First-principles data

[PBE] TaTc2P (Fm-3m): cell volume per atom = 14.4 Å³/atom
[r2SCAN] La2Cd3Sn3O12 (P-1, No. 2): cell volume per atom = 13.3 Å³/atom
[r2SCAN] C15 CaPd2 (Fd-3m): cell volume per atom = 18.8 Å³/atom
[PBEsol] BaPdAl (P213, No. 198): cell volume per atom = 26.7 Å³/atom
[r2SCAN+rVV10] KNaMgP (P4/nmm): cell volume per atom = 27.8 Å³/atom
[r2SCAN] Li4Zn3Ge (P-4m2, No. 115): cell volume per atom = 14.1 Å³/atom
[r2SCAN] lanthanum orthoantimonate (C2/c, No. 15): cell volume per atom = 13.4 Å³/atom
[r2SCAN+rVV10] BaAlSi (P-6m2, No. 187): cell volume per atom = 27.6 Å³/atom
[r2SCAN+rVV10] caesium dichlorobromide (R-3m, No. 166): cell volume per atom = 31.8 Å³/atom
[r2SCAN+rVV10] NaAg2BiCl6 (C2/m, No. 12): cell volume per atom = 25.1 Å³/atom
[r2SCAN+D4] BiCdO2I (Cmcm, No. 63): cell volume per atom = 20.8 Å³/atom
[r2SCAN] Re2TcB4C (P-6m2): cell volume per atom = 9.2 Å³/atom